Calculated properties

Q: What does B3LYP-D4/C-PCM with no outer waters give for aqueous [Al(C6H4O2)(OH)(H2O)3] (octahedral, singlet, ligand bound by 2 phenolic O; ligand, in any protonation state: catecholate)?
A: The O-H bond length of the most positive H is 0.971 Å, the zero-point energy is 461.9 kJ/mol and the coordination number of Al is 6.

Q: What does B3LYP-D4/C-PCM with no outer waters give for aqueous [Ru(NH3)4(OH)(H2O)]⁺ (octahedral, singlet)?
A: The O-H bond length of the most positive H is 0.970 Å, the zero-point energy is 505.5 kJ/mol and the coordination number of Ru is 6.

Q: What does B3LYP-D4/C-PCM with no outer waters give for [TaOF₂(OH)₃]²⁻ in aqueous solution (six-coordinate octahedral, total spin 0)?
A: The O-H bond length of the most positive H is 0.968 Å, the zero-point energy is 115.0 kJ/mol and the coordination number of Ta is 6.

Q: What does B3LYP-D4/C-PCM with no outer waters give for aqueous [Ru(C6H4O2)(H2O)4] (octahedral, singlet, ligand bound by 2 phenolic O; ligand, in any protonation state: catecholate)?
A: The O-H bond length of the most positive H is 0.971 Å, the zero-point energy is 487.8 kJ/mol and the coordination number of Ru is 6.